COZr2 [R3m], on the lattice of Ti2CO | revTPSS | DOS near E_F (about ±0.2 eV): 0.150 states/eV per atom | average electron speed at the Fermi level: 5.522 10⁵ m/s
AsS3Y4 [I4/mmm] | optB88-vdW | average volume per atom: 22 A^3/atom